Computed values

compound; space group; functional; remark; energy of mixing ΔE_mix (reference states: Ba2HfPbO6 and Ba2HfZrO6, both in space group P4/mmm) [meV atom⁻¹]
Ba4Hf2ZrPbO12; I4/mmm; DFT-LDA; doubtful: it includes the strain energy of another functional's geometry; -9.320